| crystal | space group | case | functional | remark | result |
|---|---|---|---|---|---|
| amorphous SiO2 with 4.1 OH/nm² | - | reaction Ru(dmbd)(CO)3 → Ru(dmbd)(CO)2* + CO (Ru(dmbd)(CO)3 = tricarbonyl(2,3-dimethylbutadiene)ruthenium) at a full inhibitor layer of bis(dimethylamino)dimethylsilane (bound by SiMe2(NMe2)2 + H* → SiC4H12N* + C2H7N; 2.1 per nm²), 1.45 nm² surface unit cell, gas-phase pressure of 10 Pa | transition-state theory on r²SCAN+rVV10 | not checked against measurements; one patch of a glass that a learned potential made; the slab has a lower form; with estimated vibrations | log10 of the site-normalized net reaction rate in s⁻¹ at 150 °C, with competing channels neglected -21.8; log10 of the site-normalized net reaction rate in s⁻¹ at 250 °C, with competing channels neglected -18.3; log10 of the site-normalized net reaction rate in s⁻¹ at 350 °C, with competing channels neglected -15.9 |
| rutile tin dioxide | #136 | V_Sn-mediated Si_Sn diffusion, path: the lowest for long-range travel along one line, charge -4 | HSE06 | not checked against measurements | migration energy barrier 2.32 eV |
| amorphous indium zinc oxide with an atomic In:Zn ratio of 1:5 | - | O atom (bonded to 1 In and 3 Zn; 2.59 Å from the defect) at interstitial H (charge -1; as a hydroxyl; nearest metals Zn at 2.3 Å, Zn at 2.4 Å, Zn at 2.4 Å, Zn at 2.5 Å and In at 2.8 Å) | r²SCAN | not checked against measurements; a learned potential made the glass; it may ionize in a larger cell; metals trap two of the electrons, and in HSE06 such forms are almost never as stable as charge +1; without the cell's charged background, about 0.2 eV higher per unit of positive charge; with the core hole its sign may differ | ΔE_B(O 1s, initial state) with respect to the pristine-film O average 0.35 eV; O 1s binding energy shift in the initial-state approximation, relative to the same atom without the defect -0.28 eV |
| SiO2 on the polar faces of 4H-SiC | - | C atom (bonded to 1 C at 1.38 Å and 2 Si at 1.84 to 1.87 Å; bonded to the added C; 3.3 Å into the 4H-SiC from the interface at the C face (000-1) of 4H-SiC) at interstitial C (charge 0; 2.4 Å into the 4H-SiC from the interface at the C face (000-1) of 4H-SiC) in a stack | PBEsol ΔSCF on HSE06 geometries | atoms' shifts narrowly missed their lab check; one small model of the interface | C 1s binding energy shift with respect to the same atom without the defect 0.34 eV; initial-state component of the C 1s CLS vs. the same atom in the defect-free cell 0.56 eV; final-state component of the C 1s CLS vs. the same atom in the defect-free cell -0.22 eV |